We ran r2SCAN on HSE06 geometries on a Si self-interstitial in 4H-silicon carbide [P63mc] (4H polytype, charge +1, spin 1/2, about C1 symmetry, nucleus: C with 4 Si at 1.82 to 1.89 Å, 3.71 Å from the atom with the most spin) (remark: this charge is never the stable one; probably depends on the cell's size; sensitive to the k-mesh) and found that its net spin on the atom (in its Voronoi cell) is 0.011 electrons.
We ran HSE06 on Ca on Hf's site next to Ta on Hf's site in monoclinic HfO2 [P21/c] (charge 0, spin 1/2, about C1 symmetry, nucleus: Hf with 7 O at 2.03 to 2.23 Å, 3.2 Å from the atom with the most spin) (remark: this charge is never the stable one) and found that its net spin on the atom (in its Voronoi cell) is -0.003 electrons and its net d spin on the atom (in its PAW sphere) is -0.003 electrons.
We ran HSE06 on La on Hf's site next to Ta on Hf's site in HfZrO4 [Pc] (polar orthorhombic phase, Hf and Zr in alternate (001) planes, charge +1, spin 1/2, about C1 symmetry, nucleus: Ta with 7 O at 1.87 to 2.27 Å, part of the defect, 3.75 Å from the atom with the most spin) (remark: a lower, rearranged state exists) and found that its net spin on the atom (in its Voronoi cell) is 0.000 electrons.
When Al on Si's site next to S on O's site in α-quartz SiO2 [P3221] (charge +2, spin 1/2, about C1 symmetry, nucleus: Si with 3 O at 1.58 to 1.59 Å and 1 S at 2.35 Å, 2.35 Å from the atom with the most spin) is calculated with HSE06, the net spin on the atom (in its Voronoi cell) is 0.000 electrons, the net s spin on the atom (in its PAW sphere) is -0.002 electrons and the net p spin on the atom (in its PAW sphere) is -0.004 electrons.
When a Ru-on-Ti substitution in rutile titanium dioxide (charge +3, spin 1/2, about Cs symmetry, nucleus: Ti with 6 O at 1.84 to 2.11 Å, 3.09 Å from the atom with the most spin, mean of 2 alike) is calculated with PBEsol on HSE06 geometries, the net spin on the atom (in its Voronoi cell) is 0.018 electrons.
When a Se-on-O substitution in monoclinic zirconium dioxide [P21/c] (charge -1, spin 1/2, on the O site with 3 Zr at a mean 2.09 Å, about C1 symmetry, nucleus: Zr with 6 O at 2.14 to 2.27 Å and 1 Se at 2.49 Å, with the most spin) is calculated with HSE06, the net spin on the atom (in its Voronoi cell) is 0.387 electrons, the net s spin on the atom (in its PAW sphere) is 0.028 electrons and the net d spin on the atom (in its PAW sphere) is 0.284 electrons.
When a C substitutional next to a Te substitutional in silicon (Si) (charge +1, spin 1/2, about C3v symmetry, nucleus: Si with 4 Si at 2.36 Å, 9.24 Å from the atom with the most spin, mean of 3 alike) is calculated with PBEsol on HSE06 geometries (remark: sensitive to the k-mesh), the net spin on the atom (in its Voronoi cell) is 0.004 electrons.
We ran DD-PBE0 on HSE06 geometries on an Au substitutional in diamond (carbon) (charge -2, spin 1/2, about Cs symmetry, nucleus: Au with 7 C at 1.91 to 2.53 Å, part of the defect, 1.92 Å from the atom with the most spin) and found that its net spin on the atom (in its Voronoi cell) is 0.256 electrons.